| compound | space group | system | method | result |
|---|---|---|---|---|
| V6MoTc2 | C2/m | - | r²SCAN | K_0 234 GPa |
| TiSbTe | P4/nmm | (111) surface | r²SCAN | surface energy σ 0.2 J/m^2 |
| Li7NiSn3 | R3m | - | r²SCAN | computed VBM–CBM gap 0.0 eV |
| NaGaS2 | P3m1 | - | r²SCAN | density 2.99 g/cm^3; E_coh per atom 3.36 eV/atom |